DFT results

| compound | space group | functional | magnetic moment [Bohr magnetons per atom] |
|---|---|---|---|
| Ba-Sr-Pd compound BaSr$_3$Pd | Pmn2$_1$ | r²SCAN+rVV10 | 0.07 |
| sodium cerium copper chloride Na$_2$CeCuCl$_8$ | P-1 | r²SCAN+rVV10 | 0.00 |
| (NH4)2Fe3(P2O7)2·2H2O | P21/c | r²SCAN+U+rVV10 | 0.00 |
| LaIrZnAl | R3m | r2SCAN | 0.06 |
| bartelkeite (PbFeGe$_3$O$_7$(OH)$_2$·H$_2$O) | - | r²SCAN+U | 0.00 |
| thallium lanthanum cerium sulfide Tl$_4$La$_3$CeS$_8$ | R-3m | r²SCAN+rVV10 | 0.06 |
| Ti-Ir-Pd-In compound Ti$_3$IrPdIn$_3$ | P-6 | r2SCAN | 0.01 |
| tantalum cobalt phosphide TaCoP | P2$_1$/m | r2SCAN | 0.04 |
| hafnium molybdenum oxide HfMoO$_4$ | C2/m | r²SCAN+U | 0.00 |
| VTiGeC | P-6m2 | r2SCAN | 0.00 |
| strontium chromium oxide Sr$_2$Cr$_2$O$_7$ | P-1 | r²SCAN+U | 0.18 |
| Sc-Mg-Zn-Ga compound Sc$_4$MgZnGa$_2$ | R-3m | r2SCAN | 0.00 |